Simulation summary

compound	space group	case	theory	remark	formation energy [eV]
Nb1 Ta11	C2/m, No. 12	neutral tantalum-site vacancy (site 3 of 5), tantalum-rich, 36 atoms/cell	mBEEF	doubtful: it includes the strain energy of another functional's geometry	3.51
Cu1 In1 Pd4	C2/m, No. 12	neutral copper-site vacancy, relative to the pure elements, supercell of 36 atoms	r²SCAN	-	1.20
Pt2 Sr1 Zn4	P4_2/mnm, No. 136	neutral strontium self-interstitial, relative to the pure elements, supercell of 28 atoms	r²SCAN	-	3.62
Si8 Ti3 W1	C222, No. 21	neutral titanium-site vacancy (site 1 of 2), relative to the pure elements, supercell of 24 atoms	HSE	doubtful: it includes the strain energy of another functional's geometry	3.71
N4 Sc5	R-3m, No. 166	neutral nitrogen-site vacancy (site 1 of 2), nitrogen-rich, 36 atoms/cell	SevenNet-0 (machine-learned potential)	-	4.19
F1 O4 P1 W1	C2/c, No. 15	neutral oxygen-site vacancy (site 1 of 2), relative to the pure elements, supercell of 28 atoms	GGA-PBEsol	-	3.64
Al1 In1 P1 Sb1	R3m, No. 160	neutral phosphorus-site vacancy (next to 3 Al and 1 In), relative to the pure elements, supercell of 32 atoms	HSE	doubtful	2.66
MoRu4Al3	I4/mmm	neutral Mo vacancy, 32-atom cell, from the pure elements	HSE	doubtful: it includes the strain energy of another functional's geometry	5.08
SrAg3Ga2	P-1	neutral Ag vacancy (next to 5 Ag and 4 Ga), 24-atom cell, from the pure elements	HSE	doubtful: it includes the strain energy of another functional's geometry	0.60
Pt1 S6 Sn3 Te2	Cm, No. 8	neutral tellurium-site vacancy (next to 1 Pt and 2 Sn), relative to the pure elements, supercell of 24 atoms	BLYP	doubtful: it includes the strain energy of another functional's geometry	0.30
CaMg2Au2	P4/mmm	neutral Ca vacancy, 30-atom cell, from the pure elements	r²SCAN	-	3.05
Co8 Ge1	I4/mmm, No. 139	neutral carbon interstitial defect, germanium-rich, 27 atoms/cell	r2SCAN+rVV10	-	1.27